Calculated properties

Task: estimate the PBE0-D3(BJ) result for the gas-phase reaction Zn(SiCl3)Cl → ZnCl + SiCl3.
Answer: bond-breaking enthalpy at 298 K 283.7 kJ mol⁻¹ and reaction entropy at a temperature of 298 K and a pressure of 1 bar 164 J/(mol K)

Q: What does B2GP-PLYP-D3(BJ)//ωB97X-D3(BJ) give for the gas-phase dissociative ionization e⁻ + GaMe2(SMe) → GaMe(SMe)⁺ + CH3 + 2 e⁻ (remark: not checked against measurements)?
A: The thermodynamic energy threshold E_thr at 0 K is 9.47 eV.

Q: What does PBEsol ΔSCF on r²SCAN+rVV10 geometries give for an O atom (in a molecule with no bond to the surface; bonded to H and C; accepting 2 H bonds from O, donating an H bond to O) of intact adsorbed MeOH on (0001)-oriented α-Al₂O₃ with its surface hydroxylated to 15.3 bridging OH per nm² (θ = 0.73 nm⁻²)?
A: The EB(O 1s) (adsorbate-free surface E_vac = 0, calibrated to one experimental line) is 536.90 eV and the XPS chemical shift of O 1s from the substrate component is 2.56 eV.

Task: estimate the r²SCAN-D4/SMD//B3LYP-D4 result for the aqueous reaction Ga(OH)₂(H₂O)-OSi(OH)₃ + F⁻ (Ga–O cleavage, Ga silicate cluster model) (3 extra explicit H2O, [etchant] = 1 M, incoming ligand coordinates to the metal first) (remark: this method missed its lab check; the change with temperature is unreliable; the metal has fewer neighbors than in many solids, so may react far more easily than its film; the metal may hold too few waters; ωB97M-V's barriers on metals are below measured ones; forms with a further bridge, which can be much lower, were left out).
Answer: log10(k_Eyring/s⁻¹) per bond at 80 °C with 1 mol/L etchant 6.5

Task: estimate the PBEsol (partly with r²SCAN force constants) + T-matrix and Boltzmann transport result for a vacancy on O's site in monoclinic HfO2 in P21/c (fourfold O site, charge +2, no free-carrier scattering, averaged over directions) (remark: the same calculation in r2SCAN missed its lab check on dopants that give free carriers; the defect's scattering is probably a little low; the host's anharmonic force constants fit less well than usual; a lower structure may have been missed; this charge state may not be the stable one).
Answer: critical defect density nc for a 10% loss of lattice thermal conductivity (LTC) at 300 K 3.6e+19 per cm³ and critical defect density nc for a 50% loss of lattice thermal conductivity (LTC) at 300 K 5.8e+20 per cm³

Task: estimate the a collision-limit estimate on ωB97M(2)//PBE0-D3(BJ) result for the gas-phase reaction MoF5(SH) → MoF5 + SH (remark: not checked against measurements).
Answer: maximum possible log10 k∞ at 200 °C, k∞ in s⁻¹ 4.0, maximum possible log10 k∞ at 300 °C, k∞ in s⁻¹ 6.5 and maximum possible log10 k∞ at 400 °C, k∞ in s⁻¹ 8.2

Task: estimate the DD-RSH-CAM result for H at an interstitial site in beta-trisilicon tetranitride.
Answer: minimum H–N interatomic distance in charge state +1 1.08 Å and minimum H–Si interatomic distance in charge state -1 1.59 Å

Task: estimate the r²SCAN+rVV10 in VASP result for ClF3 adsorbed on fluorinated wurtzite ZnO(10-10), with 11.9 F per nm² (coverage 0.75 per nm², intact) (remark: not checked against measurements; the surface is metastable, as it has a lower form; at best metastable, as a reacted form is lower in r2SCAN+rVV10).
Answer: E_ads (negative for stable adsorption) -0.84 eV

Q: What does HSE06 give for an Ir-on-Ga substitution in wurtzite gallium mononitride (charge state +2) (remark: from a small supercell, whose images affect the defect strongly)?
A: The on-site force constant of Ir along the softest direction is 20.9 eV/Å², the intermediate principal on-site spring constant k_mid of iridium is 25.4 eV/Å² and the on-site spring constant k_max of iridium in the direction of greatest stiffness is 25.4 eV/Å².

Q: What does r²SCAN-D4//ωB97X-D3(BJ) give for the gas-phase dissociative electron attachment e⁻ + SbPhCl2 → SbPhCl + Cl⁻ (remark: not checked against measurements)?
A: The thermodynamic energy threshold E_thr at 0 K is -0.21 eV.

Q: What does r²SCAN+rVV10 give for a surface Mo atom (bonded to 10 Mo, and to 3 C of the adsorbate; 0.1 Å above the adsorbate-free surface's top heavy atom) beside intact adsorbed thiophene on pristine molybdenum (110) substrate (θ = 0.89 nm⁻²) (remark: at best metastable, as a reacted form is lower)?
A: The minimum Mo–Mo bond length is 2.73 Å, the largest bond length d(Mo–Mo) is 3.21 Å, the min. Mo-C bond length (C in adsorbate) is 2.15 Å and the distance from Mo to its farthest bonded C neighbour in the adsorbate is 2.46 Å.

Task: estimate the r²SCAN result for Ag_i in amorphous Ti₄₂C₁₇N₄₁ (atom relaxed after insertion at the largest voids, unweighted mean over sites) (remark: this method missed its lab check; a learned potential made the glass; the glass settled further at some sites; single hops understate the barrier to diffusion).
Answer: lowest barrier for a single hop 1.14 eV and formation energy of the saddle-point configuration of the lowest-barrier hop, with μ_Ag = E(bulk Ag) 2.61 eV

Task: estimate the ωB97X-D3(BJ) result for the transition state of the gas-phase protolysis Ir(MeCp)(chd) + HCOOH → Ir(HCOO)(chd) + MeCpH (singlet path; MeCpH: 1-methylcyclopentadiene, chd: 1,3-cyclohexadiene).
Answer: forming H–C bond length 1.45 Å and Mayer bond index for the forming H-C bond 0.45

Task: estimate the PBEsol ΔSCF on r²SCAN geometries result for an O atom (bonded to 3 Al at 1.73 to 1.95 Å; 3.4 Å into the amorphous Al2O3 from the electrode's outer plane) in a stack of Mo(110)/a-Al₂O₃/Mo(110) MIM structure with 6.2 added oxygen atoms per nm² (remark: atoms' shifts narrowly missed their lab check; one small model of the interface; the stack has a lower, rebuilt form; the shift's zero is unsure by a few tenths of an eV).
Answer: ΔEB(O 1s) relative to the a-Al₂O₃ average taken 3–5.5 Å from the metal electrode -0.44 eV, initial-state O 1s core-level BE shift (zero at the mean line 3–5.5 Å from the metal in amorphous Al₂O₃) -0.55 eV and electronic relaxation contribution to the O 1s BE shift vs. the average over oxygen atoms 3 to 5.5 Å from the metal in amorphous Al₂O₃ 0.11 eV

Task: estimate the ωB97M-V//ωB97X-D3(BJ) result for the reactant complex of the gas-phase oxidative addition CuCl + H2O → CuH(OH)Cl (singlet) (remark: not checked against measurements).
Answer: enthalpy relative to the separated reactants at 298 K -105.5 kJ mol⁻¹

Task: estimate the PBE0-D3(BJ)//ωB97X-D3(BJ) result for the gas-phase dissociative ionization e⁻ + NbOCl2 → NbCl2⁺ + O + 2 e⁻ (remark: not checked against measurements).
Answer: thermodynamic energy threshold E_thr at 0 K 15.16 eV